Formula & Space group & System & Method & Remark & Result & experiment \\
\hline
Cs$_5$CI$_4$(100) surface & P$\bar{1}$ & - & r²SCAN & - & surface energy σ 0.1 J m-2 & - \\
Li$_2$BeCl$_4$ & Pnma & - & the Bethe-Salpeter equation (on r2SCAN's bands) & - & Bethe-Salpeter binding energy E$_b$ of the first singlet exciton 0.944 eV; first bright exciton energy above S$_1$ 65 meV; offset above S$_1$ of the lowest singlet exciton that is not optically dark 65 meV; total oscillator strength of the first bright excitonic transition 4.92 per nm³; f$_{osc}$ (first bright exciton, optimal polarization) 14.7 per nm³; singlet–triplet energy gap ΔE$_{ST}$ 244.3 meV & - \\
Na$_2$NbSe$_3$ & P6$_3$/mcm & bands: r2scan, kelvin: 300 & r2SCAN+DMFT on the frontier bands at 300 K & - & instantaneous local magnetic moment along one axis from DMFT on the frontier bands 1.02 μB & - \\
Ca$_3$TbAlTi$_3$O$_{12}$(011) surface & Ibca & - & r²SCAN & perhaps lowered by a distortion & surface energy σ 1.4 J m-2 & - \\
ZrNb3Fe8 & P3m1 & - & r²SCAN & - & crystallographic density D$_x$ 8.05 g/cm^3; decomposition energy ΔE$_d$ (compound minus competing phases) 16 meV/atom; energy of cohesion 5.25 eV per atom; electronic density of states at the Fermi level N(E$_F$) 0.84 per eV per atom & - \\
Hf$_7$S$_9$ & Cm & - & r2SCAN+rVV10 & - & formation energy -1.8 eV per atom & - \\
ordered Ba$_4$Mg$_{0.5}$Cd$_{0.5}$ScRuMoO$_{12}$ & Pmm2 & - & r2SCAN+U+rVV10 & - & maximum local magnetic moment 1.52 μB; saturation magnetization 0.00 T; energy change from FM to the most stable non-FM ordering -29 meV per magnetic atom & - \\
K$_3$As(10$\bar{1}$0) surface & P6$_3$/mmc & - & r2SCAN+rVV10 & - & ionization energy 2.1 eV & - \\
Nb$_2$SiO$_7$ & P$\bar{1}$ & - & r²SCAN & - & net spin moment 0.0 μB per atom & - \\
Rb$_2$SrBeH$_6$ & Pmc2$_1$ & - & r²SCAN & - & net spin moment 0.0 μB per atom & - \\
ZrZnBi$_2$ & C2/m & - & r2SCAN+rVV10 & - & formation energy -0.2 eV per atom & - \\
BaO & P-43m & - & a learned potential, on a structure that the potential relaxed and DFT didn't & - & equilibrium volume V$_0$ from ML force field relaxation only (no DFT relaxation) 29.82 A^3/atom; MLIP formation energy (MLIP-relaxed structure, no DFT relaxation) -2.543 eV per atom; MLP-predicted formation energy with respect to competing phases for a structure relaxed by the MLP only, without DFT 330 meV/atom & BaO (NaCl type, Fm-3m): formation enthalpy -553.5 kJ/mol, or -2.868 eV/atom (298 K) \\
NdTi5Sb & R3m & no spin & r²SCAN & - & cell volume per atom 21 A^3/atom & - \\
Ta$_{13}$Sn$_3$ & Pmmm & - & r²SCAN & - & cell volume per atom 18 A^3/atom & - \\
KCrN2 & R32 & - & r²SCAN & - & computed energy band gap 0.0 eV & - \\
Ti$_3$Mo$_{13}$(110) surface & Amm2 & - & r²SCAN & - & surface energy σ 3.1 J m-2 & - \\
FeIr$_5$ & Cmmm & - & r²SCAN & - & cell volume per atom 14 A^3/atom & - \\
V$_3$BC$_2$(010) surface & Cmcm & - & r²SCAN & - & surface energy σ 1.3 J m-2 & - \\
FeB-type MnB & - & double counting: fixed, bands: r2scan, kelvin: 600 & r2SCAN+DMFT at 600 K with a fixed double counting, paramagnetic & - & paramagnetic DMFT band gap 0.0 eV; local magnetic moment at long times in dynamical mean-field theory 1.10 μB; DMFT instantaneous local magnetic moment 2.17 μB & MnB (Pnma): band gap 0 eV (a metal, no gap) \\
LiAlH$_4$ & P2$_1$/c & - & r2SCAN0 & - & computed energy band gap 5.8 eV & - \\
BaB$_6$O(001) surface & P4/mmm & - & r²SCAN & - & work function φ 3.4 eV & - \\
Ca$_3$RhBi$_3$ & P$\bar{3}$m1 & - & r²SCAN & - & cell volume per atom 30 A^3/atom & - \\
InZrSbO$_6$ & P4$_2$nm & - & r2SCAN+rVV10 & - & crystallographic density D$_x$ 6.31 g/cm^3; decomposition energy ΔE$_d$ (compound minus competing phases) 34 meV/atom; energy of cohesion 5.60 eV per atom & - \\
Fe$_2$O$_3$(100) surface & Cmc2$_1$ & - & r2SCAN+U & - & surface energy σ 1.0 J m-2 & Fe2O3 (haematite, R-3c): mean surface energy 1.357 J/m² (surface free energy in vacuo) \\
ordered GaSb$_{0.5}$As$_{0.5}$(100) surface & Pna2$_1$ & - & r2SCAN+rVV10 & - & surface energy σ 0.7 J m-2 & - \\
Hf2V2Zn3 & P6/mmm & - & r²SCAN & - & formation energy -0.2 eV per atom & - \\
HfTi$_8$PbSi$_2$C$_6$ & P$\bar{3}$m1 & - & r²SCAN & - & bulk modulus B 175 GPa & - \\
Cu$_3$VO$_6$ & P$\bar{1}$ & - & r²SCAN & - & formation energy -1.3 eV per atom & - \\
Mg$_3$WN$_4$ & Pmn2$_1$ & - & HSE & - & computed energy band gap 4.8 eV & - \\
SrAl$_3$Ge$_2$ & R$\bar{3}$m & - & r²SCAN & - & crystallographic density D$_x$ 3.94 g/cm^3; energy of cohesion 3.68 eV per atom; electronic density of states at the Fermi level N(E$_F$) 0.18 per eV per atom & - \\
Zn$_4$As$_2$Se & P$\bar{4}$m2 & - & r2SCAN+rVV10 & - & net spin moment 0.0 μB per atom & - \\
KAlBi & I4$_1$/amd & - & r²SCAN & - & formation energy -0.3 eV per atom & - \\